Compound & System & Theory & Remark & Minimum E_seg with respect to an equivalent bulk Al₃Sc site (negative if bound) [eV] \\
\hline
L12 Al₃Sc Σ5 (210)[001] symmetric tilt boundary with Ti replacing Sc & GB solute coverage = 0.89 atoms nm⁻² & DFT-PBEsol & not checked against measurements & -0.06 \\